Compound; Space group; Case; Functional; Remark; Result
InGaZnO4 (amorphous); -; "Zn atom (bonded to 4 O; 3.87 Å from the defect) at an O vacancy holding one H (charge -1; as H on metal; the missing O was bonded to 1 In and 2 Ga; nearest metals Ga at 1.5 Å, Zn at 1.6 Å, Zn at 2.3 Å, Ga at 2.5 Å and Ga at 3.0 Å)"; LAK on r2SCAN geometries; "such values missed their lab check; a learned potential made the glass; metals trap two of the electrons, and in HSE06 such forms are almost never as stable as charge +1; the sign means little, as η is near 1"; nuclear quadrupole coupling constant C_Q of ⁶⁷Zn 20.1 MHz
Ag/θ-TaN(0001) (single adatom, clean Ta-terminated surface); -; -; transition-state theory on rev-vdW-DF2; the same calculation in r2SCAN+rVV10 missed its lab check on barriers; "hopping rate per path in the easiest direction at 25 °C 4.5e+09 s⁻¹; hopping rate per path in the easiest direction at 100 °C 1.4e+10 s⁻¹; hopping rate per path in the easiest direction at 250 °C 5.3e+10 s⁻¹"
O interstitial in amorphous In-Ga-Zn-O (In:Ga:Zn = 1:1:2); -; at a site where it rests at charge 0 as a peroxide ion, with O bonded to Ga at 2.14 Å, Zn at 2.16 Å, In at 2.22 Å, and O bonded to Ga at 1.91 Å, Zn at 2.10 Å, Zn at 2.11 Å; DD-PBE0; "a learned potential made the glass; not checked against measurements, and a related check on crystals missed; a single hole may be bound too weakly; one site in one model"; effective two-electron correlation energy (U_eff) -0.82 eV
amorphous Al2O3 between Mo(110) electrodes with 6.2 more O per nm²; -; "Mo atom (bonded to 1 O at 2.21 Å, 8 Mo at 2.53 to 3.30 Å and 1 Al at 2.78 Å; 2.0 Å from the defect's centre; in the electrode's outer plane) at an O vacancy (1.2 Å outside the electrode's outer plane) in a stack"; PBEsol ΔSCF on r2SCAN geometries; "atoms' shifts narrowly missed their lab check; one small model of the interface; the stack has a lower, rebuilt form"; "Mo 3d BE shift vs. the same atom without the defect -0.29 eV; initial-state contribution to the Mo 3d core-level shift relative to the same atom without the defect -0.33 eV; final-state contribution to the Mo 3d core-level shift relative to the same atom without the defect 0.04 eV"
second transition state in the aqueous cleavage of the Si-N bond of Si(NHSiH3)2F-NHSiH3 (a cluster model of silicon nitride) by F⁻; -; "3 further explicit waters, etchant at 1 mol/L, associative path; at this point: 2 H transfers"; ωB97M-V/SMD//B3LYP-D4; -; "Si(central)–N(leaving) Wiberg index 0.75; charge of the central Si in Knizia's intrinsic atomic orbital scheme 1.77 e; IAO-derived partial atomic charge on the N being displaced -1.17 e"
a free-standing (111) film of 5 cation layers cut from monoclinic (P21/c) HfO2; -; with 5 H2O taken up on each face per 49 Å² cell; r2SCAN on r2SCAN+rVV10 geometries; "not checked against measurements; some molecules are loosely bound and turn easily; sensitive to the arrangement of H"; absolute vacuum-level difference between the two surfaces 0.01 eV
decomposition of surface-bound Al(C2H5)(CH3) to surface-bound Al(C2H5) and CH3 on aluminum-terminated Al3Ta(110); -; -; rev-vdW-DF2; the saddle has no imaginary mode on a rigid slab; "Al–C distance in the transition state, breaking bond 3.40 Å; net atomic Bader charges summed over the adsorbate in the transition state -0.77 e; ΔZPE‡ (forward) 0.01 eV"
free-standing (011) slab of nonpolar orthorhombic (Pbcn) ZrO2 with 8 cation layers; -; reference cell for hkl: 5.0 × 5.6 × 5.2 Å, adsorbate loading per face: 2 H2O per 38 Å²; r2SCAN+rVV10; "not checked against measurements; the Pbcn crystal isn't quite a minimum; it may have no barrier to the lower form; only metastable"; "avg. bond length of surface O (CN = 3) 2.13 Å; average q_Bader of surface O bound to 3 cations -1.32 e; ⟨M–OH⟩ bond length for surface OH on 1 metal center 2.01 Å; mean Bader charge q_B of surface OH ligands bound to 1 metal centre -0.65 e; average M–OH bond length for surface OH coordinated to 2 cations 2.20 Å; Bader group charge averaged over surface OH species with 2-fold cation coordination -0.70 e"
the gas-phase reaction CoCp(CO) + Si(OH)2(OSiH3)2 → CoH(OSi(OH)(OSiH3)2)Cp(CO); -; "second reactant: a molecular model of a geminal silanol; surface modeled: silica"; transition-state theory with Eckart tunneling on r2SCAN-D4//ωB97X-D3(BJ); "not checked against measurements; needs a change of spin, so may be far slower"; "common logarithm of the limiting high-pressure second-order rate constant in cm³/(molecule·s) at 100 °C via the singlet pathway -21.5; common logarithm of the limiting high-pressure second-order rate constant in cm³/(molecule·s) at 200 °C via the singlet pathway -20.7; common logarithm of the limiting high-pressure second-order rate constant in cm³/(molecule·s) at 300 °C via the singlet pathway -20.1; common logarithm of the limiting high-pressure second-order rate constant in cm³/(molecule·s) at 400 °C via the singlet pathway -19.7"
hexagonal InN; -; F-for-N substitution (F_N), charge +2, defect conc. 1E20 cm-3, w/o free-carrier scattering; PBEsol (partly with r2SCAN force constants) + T-matrix and Boltzmann transport; "the same calculation in r2SCAN missed its lab check on dopants that give free carriers; the defect's scattering is probably a little low; the host's gap nearly or wholly closes in this functional"; "average rate of phonon scattering by defects at 0.5 THz 0.016 ns⁻¹; average rate of phonon scattering by defects at 1 THz 0.34 ns⁻¹; average rate of phonon scattering by defects at 1.5 THz 3.0 ns⁻¹; average rate of phonon scattering by defects at 2 THz 33 ns⁻¹; average rate of phonon scattering by defects at 3 THz 54 ns⁻¹; average rate of phonon scattering by defects at 4 THz 41 ns⁻¹"
amorphous In-Zn-O (In:Zn = 5:1) containing one interstitial H2 molecule; -; sites beside voids, averaged; DD-PBE0 + transition-state theory with r2SCAN prefactors; "a learned potential made the glass; not checked against measurements"; "decimal logarithm of the per-second rate of the lowest-barrier step from H2 to a metal-bonded H plus a hydroxyl group at 100 °C, charge 0 4.0; decimal logarithm of the per-second rate of the lowest-barrier step from H2 to a metal-bonded H plus a hydroxyl group at 250 °C, charge 0 6.4; decimal logarithm of the per-second rate of the lowest-barrier step from H2 to a metal-bonded H plus a hydroxyl group at 400 °C, charge 0 7.8"
AbC AcB-stacked antiparallel bilayer SnS2; -; under +4% biaxial strain, stacking listed bottom to top, anions in uppercase; rev-vdW-DF2; not checked against measurements; "potential step (top vacuum minus bottom vacuum) 35.5 mV; interlayer shear mode of rigid layers 23.1 cm⁻¹; layer-breathing mode (LBM) frequency for rigid layers 33.5 cm⁻¹; electrostatic potential offset Δφ of the upper layer relative to the lower (averaged over atomic positions) 35.5 mV"
Si; Fd-3m; slip by 1/2[1-10] on the (111) plane, shuffle plane, p-type with a carrier density of 10×10²⁰ cm⁻³; LDA on r2SCAN geometries; not checked against measurements; unstable SFE with both in-plane and out-of-plane relaxation 1375 mJ/m²
amorphous multicomponent oxide with In, Ga and Zn cations in a mole ratio of 1:3:2; -; "O atom (of a hydroxyl; neighbours Ga at 1.88 Å (which has 4 O), Zn at 1.97 Å (4 O), Zn at 2.39 Å (5 O); H at 0.981 Å; 0.98 Å from the defect) at interstitial H (charge +1; as a hydroxyl; nearest metals Ga at 2.3 Å, Zn at 2.4 Å, Zn at 2.7 Å, Zn at 2.7 Å and Ga at 3.2 Å), 1 eV broadening, energies calibrated against the measured ZnO peak"; r2SCAN with a full core hole; "not checked against measurements; a learned potential made the glass"; "peak absorption cross section at the oxygen K edge (1st peak out of 2) 1.85 Mb; σ_abs at O K-edge peak 2 of 2 0.56 Mb"
wurtzite OZn; P63mc; interstitial Si (Si_i) diffusion, path: the lowest for long-range travel within one plane, charge +4; DFT-PBEsol; "a rival form or path lies close; not checked against measurements"; "ΔP_min, lowest principal value of the transition-state elastic dipole tensor less the orientational average of the ground-state one (P > 0 for expansion) 6.0 eV; intermediate principal value of the saddle-point elastic dipole tensor relative to the orientation-averaged ground state (positive = expansive) 11.9 eV; largest principal value of the saddle-point elastic dipole tensor relative to the orientationally averaged ground-state dipole tensor (positive for lattice expansion) 13.9 eV"
coincidence interface of Rh(111) with Ti(0001); -; 16:13 lattice match, 13.9° rotation, strains of 1.6% and 1.6% in Ti; DFT (r2SCAN); "not checked against measurements; an idealized interface"; work of separation between the interfacial Rh layer and the rest of the Rh 3.25 J/m²
amorphous Al2O3 bearing 7.2 OH groups per square nanometer; -; "surface O atom (bonded to H and 2 Al; donating an H bond to O; 2.5 Å below the adsorbate-free surface's top heavy atom) beside reacted AlMe3 (split into C2H6Al (on O) and CH3 (on Al)), 0.90 nm⁻² coverage"; r2SCAN ΔSCF on r2SCAN+rVV10 geometries; "its lab check passed, but had no case like this; one small patch, and a learned potential made the glass; the surface is metastable, as it has a lower form; other products may be lower"; "BE(O 1s) relative to E_vac of the surface prior to adsorption (single-line experimental calibration) 538.19 eV; O 1s core-level shift with respect to the substrate line 2.16 eV; O 1s CLS in the initial-state approximation, relative to the substrate peak 1.56 eV; relaxation contribution to the O 1s chemical shift with respect to the substrate peak 0.60 eV"
Ru at the Σ5 (001) twist grain boundary in fcc Cu; -; one solute atom per 0.64 nm²; DFT-PBEsol; only its sign in r2SCAN was checked against measurements; Rice-Wang change in cleavage work per impurity atom (negative when embrittling), impurity left in place on cleavage 0.84 eV
HfN; Fm-3m; interstitial Ru (Ru_i) diffusion; PBEsol on r2SCAN geometries; not checked against measurements; ΔE (true interstitial − most stable form, on a host atom's site) 0.00 eV
gaseous C7H4F3 (SMILES FC(F)(F)c1[c]cccc1); -; -; ωB97M-V//ωB97X-D3(BJ); not checked against measurements; first adiabatic ionization energy 8.64 eV
Al substituting for Ni at the Σ5 (210)[001] symmetric tilt grain boundary in CsCl-type NiAl; -; 2.73 solute atoms per nm²; r2SCAN + Landauer transport; "this method missed its lab check on pure metals' clean boundaries; may not be converged"; "change in specific resistance relative to the clean grain boundary 0.165 fΩ m²; area-specific resistance 0.983 fΩ m²; ⟨R⟩, average electron reflection probability 50.0 %; conductance per area from the Landauer formula 0.5091 ×10¹⁵ S/m²"
Mn at the Σ7(321)[-111] symmetric tilt GB in fcc Ir; -; replacing Ir, 3.62 solute atoms per nm²; LDA + Landauer transport; "the same calculation in r2SCAN missed its lab check on pure metals' clean boundaries; what a magnetic solute adds depends strongly on the functional; may not be converged"; "change in specific resistance relative to the clean grain boundary 0.1 fΩ m²; area-specific resistance 0.814 fΩ m²; ⟨R⟩, average electron reflection probability 62.2 %; conductance per area from the Landauer formula 0.7642 ×10¹⁵ S/m²"
aqueous conversion of [AsO2(HO2)2]⁻ (distorted tetrahedral, singlet, ligand bound by 2 O, protonated at O ×2) to [As(HO2)2(OH)4]⁻ (octahedral, singlet, ligand bound by 2 O, protonated at O ×2); -; "balanced by liquid water; ligand, in any protonation state: peroxide"; ωB97M-V/SMD//B3LYP-D4 with no outer waters; not checked against measurements; change in standard Gibbs free energy at 25 °C 5.6 kJ mol⁻¹
elementary step *Si(CH3)2(OC(CH3)(CHC(CH3)(O))) → *Si(CH3)(OC(CH3)(CHC(CH3)(O))) + *CH3 over Ni(111); -; -; optB88-vdW//rev-vdW-DF2; not checked against measurements; reaction energy relative to isolated adsorbed species, without coadsorbate interactions -0.07 eV
gas-phase reaction SiI3N(CH3)2 → SiIN(CH3)2 + I2; -; -; r2SCAN-D4//PBE0-D3(BJ); not checked against measurements; molar enthalpy of reaction at 298 K 273.2 kJ mol⁻¹
gas-phase dissociative ionization e⁻ + InH(OtBu) → InH + OtBu⁺ (rearranged) + 2 e⁻; -; -; PBE0-D3(BJ)//ωB97X-D3(BJ); not checked against measurements; thermodynamic energy threshold E_thr at 0 K 7.78 eV
polar o-ZrO2 with 3.12% of the cations replaced by Sr and 1.56% of the O sites left vacant as compensation; -; (111) layer strained biaxially by 0%, random alloy modelled by a single Zr31SrO63 SQS, no domain walls, long axis as 1 and polarization direction as 3, fluorite taken as the nonpolar reference; r2SCAN+rVV10; not checked against measurements; "elastic tensor component C11 359 GPa; elastic tensor component C22 362 GPa; elastic tensor component C33 358 GPa; elastic tensor component C23 119 GPa; elastic tensor component C13 109 GPa; elastic tensor component C12 140 GPa"
wurtzite GaN; P63mc; pair made of a Fe-for-Ga substitution and a N vacancy (Fe_Ga–V_N), charge +2, spin 2, about Cs symmetry, nucleus: Ga with 4 N at 1.94 to 1.96 Å, 3.2 Å from the atom with the most spin, mean of 2 alike; r2SCAN on HSE06 geometries; "the isotropic part lacks core polarization; in a test radical the isotropic part was over 25% off the all-electron value"; "⁶⁹Ga isotropic hyperfine coupling 14.0 MHz; anisotropic part (A∥ − a_iso)/2 of the ⁶⁹Ga hyperfine interaction 1.48 MHz"
the reaction CH2N* → CH2* + N* on Al-terminated θ-CuAl2(001); -; -; harmonic transition-state theory on rev-vdW-DF2; this method missed its lab check on barriers; "log10(k_1/s⁻¹), forward step, T = 200 °C 2.4; log10(k_1/s⁻¹), forward step, T = 300 °C 4.3; log10(k_1/s⁻¹), forward step, T = 400 °C 5.7; 300 °C reverse rate constant per site at unit coverages, log10(k/s⁻¹) -4.2"
H interstitial near the amorphous HfO2/amorphous InGa3Zn2O8 interface; -; amorphous InGa3Zn2O8 layer, 0.2 Å away from interface 1, bonded to 1 oxygen when the charge is +1, and to 1 hafnium and 1 zinc when it is -1; hybrid DFT (HSE06); "one site in one model; this method missed its lab check"; 1H isotropic hyperfine interaction at the main spin-bearing atom, charge state 0 1235.2 MHz
α-quartz SiO2; P3221; Fe on Si's site, in its lowest form at each charge; DFT (r2SCAN); "the supercell may bias an open shell's anisotropy; not checked against measurements"; "algebraically smallest eigenvalue of P_ij, the elastic dipole tensor, in the -1 charge state with E_F at the valence-band edge (positive if the crystal expands) 1.1 eV; elastic dipole P_mid (intermediate eigenvalue, positive for outward expansion of the crystal), charge -1, E_F = VBM 2.1 eV; elastic dipole tensor, max. principal value (q = -1, E_F at VBM, > 0 for expansion) 6.1 eV"
B2Li2Rh3; Pbam; structure optimized with r2SCAN, axes chosen so that b > a > c; LAK; -; specific Sharvin conductance, (111) plane 0.364 ×10¹⁵ S/m²